Computed values

At the hybrid DFT (HSE06) level, ZrSeTe (I212121) shows a lowest photon energy hν with α ≥ 10 μm⁻¹ of 2.341 eV, a reflectivity at 589 nm of 26.21 %, a refractive index at a wavelength of 589 nm of 3.094, an imaginary part of the refractive index at 589 nm of 0.116, a refractive index at a wavelength of 193 nm of 1.428 and an imaginary part of the refractive index at 193 nm of 1.297.